Simulation summary

According to r²SCAN, ScAl2C2 (space group P-3m1, no. 164) has a mass per unit volume of 3.51 g/cc, a decomposition energy (negative if stable) of 90 meV per atom and a cohesive energy of 5.73 eV/atom. According to r²SCAN, Ca2RhH6 (space group I4/mmm, no. 139) has a mass per unit volume of 3.59 g/cc, a decomposition energy (negative if stable) of 9 meV per atom, a cohesive energy of 3.26 eV/atom and a total DOS at the Fermi energy of 0.07 per eV per atom. When AlOCl (Pmmn) is measured, the density is 2.6 g/cm³ (powder, X-ray density, X-ray diffraction). According to vdW-DF3-opt2, AlOCl (space group Pmmn) has a mass per unit volume of 2.93 g/cc and a decomposition energy (negative if stable) of 4 meV per atom. In the lab, MoTe2 (P63/mmc) shows a density of 7.7 g/cm³ and a cohesive energy of 4.05 eV per atom (heats of formation). At the r²SCAN level, 2H-MoTe2 (space group P63/mmc) shows a mass per unit volume of 7.20 g/cc and a cohesive energy of 3.69 eV/atom. At the r²SCAN level, LuTe (space group P-6m2, no. 187) shows a mass per unit volume of 9.09 g/cc, a cohesive energy of 4.60 eV/atom and a total DOS at the Fermi energy of 0.38 per eV per atom. According to r2SCAN+rVV10, Cd3ZnTe4 (space group C2) has a mass per unit volume of 5.77 g/cc, a decomposition energy (negative if stable) of 3 meV per atom and a cohesive energy of 2.48 eV/atom. According to r²SCAN, KGa2 (space group Imma, no. 74) has a mass per unit volume of 4.06 g/cc, a cohesive energy of 2.31 eV/atom and a total DOS at the Fermi energy of 0.56 per eV per atom. According to r2SCAN+rVV10, BaSrCaO3 (space group P3m1) has a mass per unit volume of 5.08 g/cc, a decomposition energy (negative if stable) of 65 meV per atom and a cohesive energy of 5.48 eV/atom. According to r²SCAN, SrPbB8O14 (space group Pm) has a mass per unit volume of 4.94 g/cc, a decomposition energy (negative if stable) of 0 meV per atom and a cohesive energy of 6.54 eV/atom. At the r²SCAN level, BiI2Br (space group Imm2) shows a mass per unit volume of 5.20 g/cc, a decomposition energy (negative if stable) of 46 meV per atom and a cohesive energy of 2.12 eV/atom. At the r²SCAN level, La2NiAuSn2 (space group P3m1) shows a mass per unit volume of 8.44 g/cc, a decomposition energy (negative if stable) of 40 meV per atom, a cohesive energy of 4.50 eV/atom and a total DOS at the Fermi energy of 0.61 per eV per atom. When NbC (cubic, Fm-3m) is measured, the cohesive energy is 8.17 eV per atom (atomization energy from thermochemical data at 298 K). When NbC (face-centred cubic, Fm-3m) is measured, the density is 7.8 g/cm³. At the r²SCAN level, NbC (space group P63/mmc, no. 194) shows a mass per unit volume of 7.77 g/cc, a cohesive energy of 7.65 eV/atom and a total DOS at the Fermi energy of 0.241 per eV per atom. According to r²SCAN, NbMoO5(OH) (space group P1, no. 1) has a mass per unit volume of 4.30 g/cc, a decomposition energy (negative if stable) of 30 meV per atom and a cohesive energy of 5.69 eV/atom. At the r2SCAN+rVV10 level, Ag2ZnCl6 (space group P1, no. 1) shows a mass per unit volume of 3.94 g/cc, a decomposition energy (negative if stable) of 33 meV per atom and a cohesive energy of 2.59 eV/atom. According to r²SCAN, Ti2FeOs (space group Fm-3m, no. 225) has a mass per unit volume of 10.30 g/cc, a decomposition energy (negative if stable) of 5 meV per atom, a cohesive energy of 6.05 eV/atom and a total DOS at the Fermi energy of 0.18 per eV per atom. According to r²SCAN, Fe3AgN (space group Pm-3m) has a mass per unit volume of 8.23 g/cc, a cohesive energy of 4.29 eV/atom and a total DOS at the Fermi energy of 0.505 per eV per atom. According to GGA-PBEsol, Y6Se5 (space group C2/m) has a mass per unit volume of 5.75 g/cc and a total DOS at the Fermi energy of 0.48 per eV per atom. According to r2SCAN+rVV10, BaZn2 (space group Imma, no. 74) has a mass per unit volume of 5.92 g/cc, a decomposition energy (negative if stable) of 21 meV per atom, a cohesive energy of 2.07 eV/atom and a total DOS at the Fermi energy of 0.54 per eV per atom. In experiments on Fe2P (Pnma), the density is 6.86 g/cm³ (allabogdanite). At the r²SCAN level, orthorhombic Fe2P shows a mass per unit volume of 7.12 g/cc, a decomposition energy (negative if stable) of 7 meV per atom, a cohesive energy of 4.56 eV/atom and a total DOS at the Fermi energy of 0.23 per eV per atom. At the r2SCAN+rVV10 level, BaTeI (space group P21/c, no. 14) shows a mass per unit volume of 5.51 g/cc, a decomposition energy (negative if stable) of -18 meV per atom and a cohesive energy of 3.84 eV/atom. When HfS2 (P-3m1) is measured, the density is 6.03 g/cm³ (hexagonal, theoretical density). At the r2SCAN+rVV10 level, 1T-HfS2 (space group P-3m1) shows a mass per unit volume of 6.00 g/cc, a decomposition energy (negative if stable) of -87 meV per atom and a cohesive energy of 6.09 eV/atom. According to r2SCAN+rVV10, MgHfNi2Bi2 (space group P-4m2) has a mass per unit volume of 10.39 g/cc, a decomposition energy (negative if stable) of -7 meV per atom, a cohesive energy of 4.26 eV/atom and a total DOS at the Fermi energy of 0.02 per eV per atom. Experimentally, PbClF (tetragonal, P4/nmm) has a density of 7.05 g/cm³ (298 K). According to r2SCAN+rVV10, PbClF (space group P-62m, no. 189) has a mass per unit volume of 7.41 g/cc, a decomposition energy (negative if stable) of 97 meV per atom and a cohesive energy of 3.76 eV/atom. According to r²SCAN, LaBi2O6 (space group P-31m, no. 162) has a mass per unit volume of 7.51 g/cc, a decomposition energy (negative if stable) of 101 meV per atom, a cohesive energy of 4.54 eV/atom and a total DOS at the Fermi energy of 0.41 per eV per atom.